DFT results

BClBrI in P2$_{1}$/m, no. 11
functional: r2SCAN+D3(BJ)
calculated smallest direct gap: 3.843 eV